Simulation summary

* beta-Si3N4 in P63/m, P on N's site, on the N site with 3 Si neighbours at a mean 1.73 Å, net spin 0 μB at charge +2 and 1 μB at charge +1: HSE06 (remark: one charge is never the lowest (negative U); such barriers missed their lab check, and real ones can be far lower) Marcus barrier height for electron trapping at the defect with charge +2 0.70 eV, classical activation energy for hole capture at charge +1, from the CC diagram 0.00 eV, Marcus barrier for hole capture in charge state +1 0.00 eV
* 4H-carborundum, Fe at an interstitial site (Feᵢ), overall spin moment 0 μB when the defect charge is +2, 1 μB when it is +1, metastable arrangement when it is +1: HISS (remark: a lower electronic state was found; such barriers missed their lab check, and real ones can be far lower) Marcus barrier height for electron trapping at the defect with charge +2 1.82 eV, classical activation energy for hole capture at charge +1, from the CC diagram 0.44 eV, Marcus barrier for hole capture in charge state +1 0.47 eV